tetragonal ordered Cd$_{0.2}$Zn$_{0.8}$S (I$\bar{4}$) by r2SCAN+rVV10 -> shear modulus 30 GPa, elastic modulus 80 GPa
orthorhombic Mn$_2$Pt$_5$Ge (Cmmm) by r2SCAN meta-GGA -> shear modulus 74 GPa, elastic modulus 197 GPa
triclinic ordered Hf$_{0.25}$Zr$_{0.75}$O$_2$ (P1) by r2SCAN meta-GGA -> shear modulus 95 GPa, elastic modulus 244 GPa
trigonal Mg$_2$ZnO$_3$ (P$\bar{3}$m1) by r2SCAN+rVV10 -> shear modulus 107 GPa, elastic modulus 269 GPa
hexagonal In$_2$Bi (P6$_3$/mmc) by r2SCAN+rVV10 -> shear modulus 11 GPa, elastic modulus 32 GPa
FeCoSi (Pnma) by r2SCAN meta-GGA -> shear modulus 51 GPa, elastic modulus 141 GPa
monoclinic Li$_2$ZrO$_3$ by r2SCAN meta-GGA -> shear modulus 59 GPa, elastic modulus 150 GPa
Sc2GeS (R-3m) by r2SCAN meta-GGA -> shear modulus 51 GPa, elastic modulus 129 GPa